chromium dihydride (CrH₂) [Fm3̄m, #225], Hf_Cr, site fraction 1/8
functional: revTPSS
remark: not the ground state; doubtful
net spin moment of the cell: 15.31 μB

Al3GaO6 [R3], neutral Al vacancy (site 3 of 3), 40-atom cell
functional: PBE+D3
net spin moment of the cell: 3 μB
largest spin moment on one atom: 0.247 μB

BN [P-6m2], neutral B interstitial, under -3% of biaxial strain in the (0001) plane, 36-atom cell
functional: LDA
net spin moment of the cell: 1 μB
largest spin moment on one atom: 0.467 μB

HgCdBeSe₃ [P3m1, #156], Ga_Be, site fraction 1/4
functional: r2SCAN
remark: doubtful: the moment doesn't fit the electron count, so bands are partly filled on this k-mesh
net spin moment of the cell: 0.667 μB
largest spin moment on one atom: 0.146 μB

nevskite (bismuth monoselenide), neutral Se_Bi (site 3 of 3), 36-atom supercell
functional: PBE+D4
remark: doubtful
net spin moment of the cell: 0.000 μB
largest spin moment on one atom: 0.000 μB

VTaO₅ [Pnma, #62], Mo_Ta, site fraction 1/4
functional: HSE06
remark: doubtful
net spin moment of the cell: 0.500 μB
largest spin moment on one atom: 0.328 μB

GaAl3Sb2As2 [Pm], neutral Sb vacancy (site 1 of 2), 32-atom cell
functional: HSEsol
net spin moment of the cell: 0.988 μB
largest spin moment on one atom: 0.212 μB

ZnCdSSe [P3m1, #156], N_S, at a (0001) biaxial strain of -1% (ordered structure's axes), site fraction 1/9
functional: PBE+D3
remark: doubtful
net spin moment of the cell: 0.000 μB
largest spin moment on one atom: 0.000 μB

yttrium niobate (YNbO₄) [P2/c, #13], neutral V_Y, 24-atom supercell
functional: optB88-vdW
net spin moment of the cell: 2.999 μB
largest spin moment on one atom: 0.532 μB

W₄S₃Se₅ [P3m1, #156], Ta_W (site 4 of 4), site fraction 1/12
functional: PBEsol
remark: doubtful
net spin moment of the cell: 0.000 μB
largest spin moment on one atom: 0.000 μB

Mg2Zn2S3Se [P3m1], P substituting for Se, 1 in 4
functional: r2SCAN
remark: doubtful: the moment doesn't fit the electron count, so bands are partly filled on this k-mesh
net spin moment of the cell: 0.556 μB
largest spin moment on one atom: 0.134 μB

AlInPAs [Pmm2, #25], neutral V_Al, 32-atom supercell
functional: PW91
remark: doubtful: the moment doesn't fit the electron count, so bands are partly filled on this k-mesh
net spin moment of the cell: 1.736 μB
largest spin moment on one atom: 0.251 μB